{"compound": "the gas-phase reaction SiH3(NC4H8) → SiH2 + pyrrolidine", "system": "NC4H8: pyrrolidino", "method": "ωB97M(2)//PBE0-D3(BJ)", "remark": "not checked against measurements; the saddle lies below the separated products", "one-step enthalpic barrier at 298 K [kJ/mol]": 279.3}
{"compound": "the reaction Si(CH3)2(OC(CH3)(CHC(CH3)(O)))* → acac* + Si(CH3)2* on Ru(0001)", "system": "acac: acetylacetonate", "method": "harmonic transition-state theory on r2SCAN+rVV10//rev-vdW-DF2", "remark": "the same calculation in rev-vdW-DF2 missed its lab check on barriers", "log10 of the forward rate constant in s⁻¹ at 200 °C": 8.0, "log10 of the forward rate constant in s⁻¹ at 300 °C": 8.9, "log10 of the forward rate constant in s⁻¹ at 400 °C": 9.5, "log10(k_rev/s⁻¹) at 300 °C, per site at unit coverages": 8.5}
{"compound": "a free-standing (-111) film of 5 cation layers cut from monoclinic (P21/c) ZrO2", "system": "at -3% biaxial strain, bare", "method": "r2SCAN+rVV10", "remark": "the same calculation in HSE06 missed its lab check; the k-mesh can miss a band edge", "IE from the bulk valence band edge (two-face mean) [eV]": 7.50}
{"compound": "β-Ga2O3", "space_group": "C2/m, No. 12", "system": "Mn atom occupying a Ga lattice site, charge +1, spin 3/2, on the Ga site with 6 O at a mean 2.00 Å, about Cs symmetry, nucleus: O with 2 Ga at 1.87 to 2.00 Å and 1 Mn at 1.88 Å, 1.88 Å from the atom with the most spin, mean of 2 alike", "method": "PBEsol on HSE06 geometries", "isotropic ¹⁷O HFCC [MHz]": -0.96, "¹⁷O anisotropic hfi parameter (A∥ − a)/2 [MHz]": 3.63, "eQV_zz/h at the ¹⁷O nucleus [MHz]": 5.32, "integrated spin magnetization in the atom's Voronoi volume [electrons]": 0.059}
{"compound": "the gas-phase dissociative electron attachment e⁻ + TaI2 → TaI + I⁻", "method": "B2GP-PLYP-D3(BJ)//ωB97X-D3(BJ)", "remark": "not checked against measurements; a ground state's spin is unsure", "thermochemical threshold at 0 K [eV]": 1.24}
{"compound": "AlCl2(PH3) → AlCl(PH3) + Cl (gas phase)", "method": "PBE0-D3(BJ)//ωB97X-D3(BJ)", "remark": "not checked against measurements", "bond dissociation energy D_0 [eV]": 3.56}
{"compound": "GaF3(01-12) at its fivefold site", "system": "reaction GaCl* + 2 F* → Ga vacancy + GaF2Cl(g) at a top Ga atom (originally bonded to 5 F), 2.01 nm² cell", "method": "RPBE//r2SCAN+rVV10", "remark": "not checked against measurements; a state may be metastable", "energy required for desorption of the etch product [eV]": 1.72}
{"compound": "bare Cu(111)", "system": "reaction Ta(NMe2)5 → C10H29N5Ta* + H* (by C-H scission; Ta(NMe2)5 = pentakis(dimethylamido)tantalum) at a full inhibitor layer of butanethiol (bound by BuSH → C4H9S* + ½ H2; 6.1 per nm²), less one molecule per cell,, 1.48 nm² cell", "method": "rev-vdW-DF2//r2SCAN+rVV10", "remark": "not checked against measurements; a surface atom is drawn up, over an unknown barrier; from a constrained structure, not a true saddle", "apparent activation energy relative to the separated reactants [eV]": 2.92, "surface reaction barrier starting from the adsorbed state [eV]": 3.41, "ΔE‡ shift of the TS level by the inhibitor (inhibited − uninhibited, best site on each) [eV]": 3.26}
{"compound": "silanol-terminated SiO2(101) in the α-cristobalite structure, αOH = 4.9 OH/nm² (single silanols only)", "system": "reaction O-Mo(NtBu)2(NMe2)* → O-MoH(NtBu)2* + MeN=CH2 (β-hydride elimination; following O-H* + Mo(NtBu)2(NMe2)2 → O-Mo(NtBu)2(NMe2)* + HNMe2; the grafted Mo is bonded to one O of the surface), surface cell area 1.63 nm²", "method": "ωB97M-V//r2SCAN+rVV10", "remark": "not checked against measurements", "activation barrier [eV]": 2.15, "energy barrier of the reverse surface reaction, from adsorbed products [eV]": 0.61, "max(Ej − Ei) over all states i and later states j of the reaction path, including the desorbed state [eV]": 2.15}
{"compound": "the reaction CH2CO* → CH2* + CO* on W(110)", "method": "optB88-vdW//rev-vdW-DF2", "remark": "not checked against measurements", "ΔrE for separately adsorbed species [eV]": -0.04}
{"compound": "Al(C2H5)2(EtCp) adsorbed on Al/Ni-terminated NiAl(110)", "method": "rev-vdW-DF2", "remark": "this method missed its lab check; a bond is so stretched that an adsorbate may be little more than its pieces; some starts fell apart, so it may be short-lived", "E_ads (negative if bound) [eV]": -1.41, "ΔEf (vs. Al(s), CH4(g), H2(g)) [eV]": 8.32}
{"compound": "an isolated pair of neutral Zr and Ru atoms", "system": "lowest electronic state found, spin-unrestricted", "method": "scalar-relativistic ωB97M-V", "remark": "unlike r2SCAN's", "number of spin-up minus spin-down electrons with the atoms 0.5 Å apart": 0.00, "number of spin-up minus spin-down electrons with the atoms 0.6 Å apart": 0.00, "number of spin-up minus spin-down electrons with the atoms 0.7 Å apart": 0.00}
{"compound": "Cl-atom loss on electron ionization of gaseous RhCl4 (products: RhCl3⁺ + Cl + 2 e⁻)", "method": "PBE0-D3(BJ)//ωB97X-D3(BJ)", "remark": "not checked against measurements; a ground state's spin is unsure", "thermochemical threshold at 0 K [eV]": 11.86}
{"compound": "amorphous Ga-Zn-O with Ga:Zn = 1:2", "system": "Zn atom (neighbours O at 1.82, 1.84 and 2.23 Å; nearest metal Zn at 3.05 Å; 2.23 Å from the defect) at an O vacancy (charge +2; the missing O was bonded to 1 Ga and 3 Zn; nearest metals Ga at 2.1 Å, Zn at 2.2 Å, Zn at 2.4 Å, Zn at 3.1 Å and Zn at 3.1 Å)", "method": "LAK ΔSCF on r2SCAN geometries", "remark": "not checked against measurements; a learned potential made the glass; without the cell's charged background, about 0.2 eV higher per unit of positive charge", "ΔBE(Zn 2p) relative to the Zn mean in the defect-free film [eV]": 1.09}
{"compound": "surface step CH3C* + O* → CH2C* + OH* on the (321) face of molybdenum", "method": "RPBE//rev-vdW-DF2", "remark": "not checked against measurements", "ΔrE for separately adsorbed species [eV]": 0.20}
{"compound": "SiClF3/PtSi(011), Si-terminated, axes b < a < c", "method": "rev-vdW-DF2", "remark": "this method missed its lab check", "E_ads (negative if bound) [eV]": -0.27, "formation energy relative to HF(g), SiH4(g), HCl(g) and H2(g) [eV]": -4.91}